Calculations on SrGeF$_{6}$ [R-3, #148] with HSE06 hybrid DFT yield a bulk modulus of 6 GPa.